According to LAK on r²SCAN geometries, an O atom (bonded to 2 In and 2 Ga; to 1 In and 2 Ga without the defect; 2.90 Å from the defect) at interstitial H (charge -1; as a hydroxyl; nearest metals Ga at 2.4 Å, Ga at 2.6 Å, Ga at 2.6 Å, In at 2.7 Å and In at 3.4 Å) in a-In-Ga-O (cation ratio In:Ga = 1:1) (remark: such values missed their lab check; a learned potential made the glass; metals trap two of the electrons, and in HSE06 such forms are almost never as stable as charge +1) has a C_Q(¹⁷O) of -3.14 MHz.
At the HSE06 on r²SCAN geometries level, an O atom (bonded to 3 In and 1 Zn; 3.04 Å from the defect) at interstitial H (charge -1; as a hydroxyl; nearest metals In at 2.5 Å, Zn at 2.5 Å, In at 2.6 Å, In at 2.7 Å and In at 3.0 Å) in a-In-Zn-O (cation ratio In:Zn = 2:1) (remark: such values missed their lab check; a learned potential made the glass; it may ionize in a larger cell; metals trap two of the electrons, and in HSE06 such forms are almost never as stable as charge +1) shows a C_Q(¹⁷O) of 3.62 MHz.
According to HSE06 on r²SCAN geometries, an O atom (bonded to 2 Ga and 1 Zn; 3.59 Å from the defect) at interstitial H (charge -1; as a hydroxyl; nearest metals In at 2.4 Å, Ga at 2.5 Å, Ga at 2.7 Å, In at 2.8 Å and In at 2.8 Å) in amorphous In-Ga-Zn-O (In:Ga:Zn = 1:4:1) (remark: such values missed their lab check; a learned potential made the glass; metals trap two of the electrons, and in HSE06 such forms are almost never as stable as charge +1; includes a lasting rearrangement of the glass) has a C_Q(¹⁷O) of 5.80 MHz.
According to r2SCAN, an O atom (bonded to 3 In and 1 Zn; 3.20 Å from the defect) at an O vacancy with one H 2.5 Å away (charge -1; as H on metal; the missing O was bonded to 2 In, 1 Ga and 1 Zn; the metals nearest to the vacant site are In at 1.6 Å, Ga at 1.7 Å, Zn at 2.3 Å, In at 2.6 Å and In at 3.5 Å) in amorphous In-Ga-Zn-O (In:Ga:Zn = 2:3:1) (remark: such values missed their lab check; a learned potential made the glass; metals trap two of the electrons, and in HSE06 such forms are almost never as stable as charge +1) has a C_Q(¹⁷O) of 2.72 MHz and an asymmetry parameter η of the electric field gradient tensor of 0.36.
According to r²SCAN with semicore states, an O atom (bonded to 1 In and 2 Ga at 1.92 to 2.13 Å) in amorphous In-Ga oxide (In:Ga = 3:1) (defect-free, quenched sample 7) (remark: such values missed their lab check; a learned potential made the glass) has a C_Q(¹⁷O) of 2.72 MHz.
At the r2SCAN level, an O atom (bonded to 3 In and 1 Zn; 2.86 Å from the defect) at an O vacancy (charge 0; the missing O was bonded to 1 In, 1 Ga and 1 Zn; nearest metals In at 1.8 Å, Ga at 2.5 Å, Zn at 2.6 Å, Zn at 2.7 Å and In at 3.3 Å) in amorphous In-Ga-Zn oxide (In:Ga:Zn = 3:2:1) (remark: such values missed their lab check; a learned potential made the glass; it may ionize in a larger cell) shows a C_Q(¹⁷O) of 3.01 MHz and an asymmetry parameter η of the electric field gradient tensor of 0.16.
At the HSE06 on r²SCAN geometries level, an O atom (bonded to 2 Ga and 2 Zn; to 1 Ga and 2 Zn without the defect; 2.74 Å from the defect) at interstitial H (charge -1; as a hydroxyl; nearest metals Ga at 2.4 Å, Zn at 2.5 Å, Zn at 2.5 Å, Ga at 2.8 Å and Ga at 3.0 Å) in a-Ga-Zn-O (cation ratio Ga:Zn = 1:1) (remark: such values missed their lab check; a learned potential made the glass; metals trap two of the electrons) shows a C_Q(¹⁷O) of -3.19 MHz.
At the r²SCAN with semicore states level, an O atom (bonded to 4 Ga at 1.83 to 2.10 Å) in a-In-Ga-O (cation ratio In:Ga = 1:2) (pristine structure from quench run 8) (remark: such values missed their lab check; a learned potential made the glass) shows a C_Q(¹⁷O) of -2.84 MHz.
At the HSE06 on r²SCAN geometries level, an O atom (bonded to 3 In; 2.63 Å from the defect) at an O vacancy holding one H (charge -1; as H on metal; the missing O was bonded to 1 In, 1 Ga and 1 Zn; nearest metals Ga at 1.5 Å, In at 1.8 Å, Zn at 2.1 Å, In at 3.6 Å and In at 3.6 Å) in amorphous In-Ga-Zn-O (In:Ga:Zn = 2:1:1) (remark: such values missed their lab check; a learned potential made the glass; it may ionize in a larger cell; metals trap two of the electrons, and in HSE06 such forms are almost never as stable as charge +1) shows a C_Q(¹⁷O) of 4.11 MHz.
According to r2SCAN, an O atom (bonded to 2 In and 1 Ga; 3.31 Å from the defect) at interstitial H (charge -1; as a hydroxyl; nearest metals In at 2.5 Å, In at 2.6 Å, In at 2.7 Å, Ga at 2.8 Å and Ga at 3.1 Å) in a-In-Ga-O (cation ratio In:Ga = 2:1) (remark: such values missed their lab check; a learned potential made the glass; metals trap two of the electrons, and in HSE06 such forms are almost never as stable as charge +1; includes a lasting rearrangement of the glass) has a C_Q(¹⁷O) of 5.66 MHz and an asymmetry parameter η of the electric field gradient tensor of 0.67.
At the r²SCAN with semicore states level, an O atom (bonded to 2 Ga and 1 Zn at 1.84 to 1.94 Å) in amorphous Ga-Zn oxide (Ga:Zn = 1:2) (defect-free, quenched sample 5) (remark: such values missed their lab check; a learned potential made the glass) shows a C_Q(¹⁷O) of 5.00 MHz.
At the LAK on r²SCAN geometries level, an O atom (bonded to 2 In and 2 Zn; 3.98 Å from the defect) at interstitial H (charge +1; as a hydroxyl; nearest metals Ga at 2.4 Å, Zn at 2.5 Å, Ga at 2.7 Å, Zn at 2.8 Å and In at 2.9 Å) in amorphous In-Ga-Zn-O (In:Ga:Zn = 1:1:2) (remark: such values missed their lab check; a learned potential made the glass) shows a C_Q(¹⁷O) of 1.93 MHz.